DFT results

compound, symmetry, functional, bulk modulus [GPa]
Ba2Ag2SbP, P-6m2, r²SCAN+rVV10, 51
BaAu2, P6/mmm, r2SCAN, 51
Ba4SrTe5, R-3m, r²SCAN+rVV10, 33
Er3Ni6Ga2, Im-3m, r2SCAN, 116
LaPt6B2, P6/mmm, r2SCAN, 183
CuAu2Te4, C2/m, r2SCAN, 73
LiAuSb, F-43m, r2SCAN, 62
CuHf4S8, F-43m, r2SCAN, 70
Lu(OH)2Cl, P21/m, r²SCAN+rVV10, 65
VRuIr2, Ama2, r2SCAN, 333
La4Ag3In2, C2/m, r2SCAN, 48
CaNb2S4, Pbcm, r2SCAN, 87
Hf2Al3Si2, C2/m, r2SCAN, 131
Ba5AuP, P21/m, r²SCAN+rVV10, 13
V6ZnGa2, P-1, r2SCAN, 120
GeSb6Te10, R-3m, r²SCAN+rVV10, 33